DFT results

| Compound | Symmetry | Method | Result |
|---|---|---|---|
| AuAg | P4/nmm | DFT-r2SCAN | resistivity times mean free path, ρλ (in the basal plane) 8.389 10⁻¹⁶ Ω m²; resistivity times mean free path, ρλ (along c) 10.17 10⁻¹⁶ Ω m² |
| Pb6Se5Te | C2/m, No. 12 | PET-OMAD-S (machine-learned potential) | lowest optical phonon at the zone centre (negative if imaginary) 29.48 cm⁻¹ |